DFT results

1. InAs (indium arsenide) in P6_3mc, glide on (0001) with slip vector 1/3[2-1-10], shuffle set: PBEsol on r2SCAN geometries (remark: not checked against measurements) unstable stacking-fault energy, also relaxed sideways 670 mJ/m²
2. GaN in F-43m, slip by 1/2[110] on (001), between atomic planes 1.12 Å apart: LDA on r2SCAN geometries (remark: not checked against measurements) unstable stacking-fault energy, also relaxed sideways 4834 mJ/m²